| Formula | System | Functional | VBM depth below vacuum [eV] |
|---|---|---|---|
| Ca2MnO4 | slab cut parallel to the (010) plane, ~14 Å thick, indexed on the ordered crystal's axes | HSE | 5.6 |